DFT results

Formula, Space group, System, Functional, Result
CsCd2BO3Cl2, "R32, #155", -, r²SCAN, calculated band gap 3.05 eV
Al2NP, "Pmc21, #26", "(110) facet, 9.0 Å thick layer", GGA-PBEsol, electron affinity 3.58 eV
Ni6Zn2N, "Fm-3m, #225", "(111) facet, 12.5 Å thick layer", PBEsol+DMFT, calculated band gap 0.00 eV
TaMoS2Te2, -, sheet, GGA-PBEsol, density of states within about 0.4 eV of the Fermi level 0.672 states/eV per atom